Calculated properties

gas-phase reaction Zr(N(CH3)2)4 + Si(NH2)4 → Zr(N(CH3)2)3(NH2) + Si(NH2)3(N(CH3)2), second reactant: a molecular model of an amino group; surface modeled: silicon nitride by ωB97M-V//ωB97X-D3(BJ) (remark: not checked against measurements) → reaction enthalpy at 298 K 6.9 kJ/mol, Gibbs energy of reaction at 100 °C and 1 bar -3.6 kJ/mol, Gibbs energy of reaction at 200 °C and 1 bar -6.8 kJ/mol, Gibbs energy of reaction at 300 °C and 1 bar -10.2 kJ/mol, Gibbs energy of reaction at 400 °C and 1 bar -13.7 kJ/mol